Zr$_{5}$SnP$_{2}$ (zirconium tin phosphide) (I4/mcm, tetragonal) by DFT (r2SCAN) → reflectance (λ = 450 nm) 44 %, reflectance (λ = 550 nm) 46 %, reflectance (λ = 633 nm) 50 %, reflectance (λ = 650 nm) 51 %
SrMg4Au2 (P42/mnm) by DFT (r2SCAN) → reflectance (λ = 450 nm) 73 %, reflectance (λ = 550 nm) 77 %, reflectance (λ = 633 nm) 76 %, reflectance (λ = 650 nm) 77 %
Fe$_{2}$IrSi (iron iridium silicide) (Immm, orthorhombic) by DFT (r2SCAN) → reflectance (λ = 450 nm) 49 %, reflectance (λ = 550 nm) 50 %, reflectance (λ = 633 nm) 53 %, reflectance (λ = 650 nm) 53 %
intermetallic CaAu$_{12}$ (I4/mmm, tetragonal) by DFT (r2SCAN) → reflectance (λ = 450 nm) 45 %, reflectance (λ = 550 nm) 60 %, reflectance (λ = 633 nm) 74 %, reflectance (λ = 650 nm) 75 %
CrNi$_{5}$As (chromium nickel arsenide) (P4/mmm, tetragonal) by DFT (r2SCAN) → reflectance (λ = 450 nm) 59 %, reflectance (λ = 550 nm) 62 %, reflectance (λ = 633 nm) 65 %, reflectance (λ = 650 nm) 65 %
intermetallic IrPdZnIn (Pmmm, orthorhombic) by DFT (r2SCAN) → reflectance (λ = 450 nm) 49 %, reflectance (λ = 550 nm) 54 %, reflectance (λ = 633 nm) 57 %, reflectance (λ = 650 nm) 57 %
SrMgPdGa (R3m) by DFT (r2SCAN) → reflectance (λ = 450 nm) 47 %, reflectance (λ = 550 nm) 60 %, reflectance (λ = 633 nm) 60 %, reflectance (λ = 650 nm) 61 %
Remeika phase Sr$_{3}$Rh$_{4}$Sn$_{13}$ by DFT (r2SCAN) → reflectance (λ = 450 nm) 54 %, reflectance (λ = 550 nm) 58 %, reflectance (λ = 633 nm) 57 %, reflectance (λ = 650 nm) 56 %
In$_{3}$SbSe$_{2}$ (I4/mmm, tetragonal) by r2SCAN+rVV10 → reflectance (λ = 450 nm) 52 %, reflectance (λ = 550 nm) 45 %, reflectance (λ = 633 nm) 39 %, reflectance (λ = 650 nm) 39 %
intermetallic Ti$_{3}$Nb$_{2}$Mo$_{3}$ (Immm, orthorhombic) by DFT (r2SCAN) → reflectance (λ = 450 nm) 56 %, reflectance (λ = 550 nm) 60 %, reflectance (λ = 633 nm) 61 %, reflectance (λ = 650 nm) 61 %
Ti$_{2}$Ni$_{9}$Si (titanium nickel silicide) (P4/mmm, tetragonal) by DFT (r2SCAN) → reflectance (λ = 450 nm) 63 %, reflectance (λ = 550 nm) 61 %, reflectance (λ = 633 nm) 65 %, reflectance (λ = 650 nm) 67 %
Ba$_{2}$InSi (barium indium silicide) (Amm2, orthorhombic) by DFT (r2SCAN) → reflectance (λ = 450 nm) 46 %, reflectance (λ = 550 nm) 42 %, reflectance (λ = 633 nm) 42 %, reflectance (λ = 650 nm) 41 %
Ti$_{2}$CuN (titanium copper nitride) (Cmcm, orthorhombic) by DFT (r2SCAN) → reflectance (λ = 450 nm) 48 %, reflectance (λ = 550 nm) 53 %, reflectance (λ = 633 nm) 53 %, reflectance (λ = 650 nm) 54 %
intermetallic Nb$_{2}$MoPd (P4/mmm, tetragonal) by DFT (r2SCAN) → reflectance (λ = 450 nm) 64 %, reflectance (λ = 550 nm) 62 %, reflectance (λ = 633 nm) 58 %, reflectance (λ = 650 nm) 58 %
intermetallic YAuIn$_{5}$ (P4/mmm, tetragonal) by DFT (r2SCAN) → reflectance (λ = 450 nm) 64 %, reflectance (λ = 550 nm) 69 %, reflectance (λ = 633 nm) 69 %, reflectance (λ = 650 nm) 69 %
intermetallic La$_{2}$Pt$_{3}$InGa$_{4}$ (P$\bar{4}$m2, tetragonal) by DFT (r2SCAN) → reflectance (λ = 450 nm) 48 %, reflectance (λ = 550 nm) 51 %, reflectance (λ = 633 nm) 54 %, reflectance (λ = 650 nm) 55 %
Rh4Pd2In2C (P4/mmm) by DFT (r2SCAN) → reflectance (λ = 450 nm) 57 %, reflectance (λ = 550 nm) 63 %, reflectance (λ = 633 nm) 67 %, reflectance (λ = 650 nm) 68 %
ordered Ba$_{0.5}$Sr$_{0.5}$Si (Amm2, orthorhombic) by DFT (r2SCAN) → reflectance (λ = 450 nm) 41 %, reflectance (λ = 550 nm) 39 %, reflectance (λ = 633 nm) 40 %, reflectance (λ = 650 nm) 39 %
intermetallic CaLaGa$_{2}$ (Amm2, orthorhombic) by DFT (r2SCAN) → reflectance (λ = 450 nm) 52 %, reflectance (λ = 550 nm) 52 %, reflectance (λ = 633 nm) 50 %, reflectance (λ = 650 nm) 49 %
FePd$_{6}$Te (iron palladium telluride) (P4/mmm, tetragonal) by DFT (r2SCAN) → reflectance (λ = 450 nm) 63 %, reflectance (λ = 550 nm) 63 %, reflectance (λ = 633 nm) 65 %, reflectance (λ = 650 nm) 64 %
intermetallic YAu$_{4}$Sn (P6/mmm, hexagonal) by DFT (r2SCAN) → reflectance (λ = 450 nm) 67 %, reflectance (λ = 550 nm) 72 %, reflectance (λ = 633 nm) 75 %, reflectance (λ = 650 nm) 75 %
NiAuSn4 (P21/c) by DFT (r2SCAN) → reflectance (λ = 450 nm) 69 %, reflectance (λ = 550 nm) 69 %, reflectance (λ = 633 nm) 71 %, reflectance (λ = 650 nm) 71 %
Nb2WFe (P4/mmm) by DFT (r2SCAN) → reflectance (λ = 450 nm) 59 %, reflectance (λ = 550 nm) 60 %, reflectance (λ = 633 nm) 58 %, reflectance (λ = 650 nm) 57 %
BaPt3GeSb (Cmcm) by DFT (r2SCAN) → reflectance (λ = 450 nm) 48 %, reflectance (λ = 550 nm) 46 %, reflectance (λ = 633 nm) 50 %, reflectance (λ = 650 nm) 50 %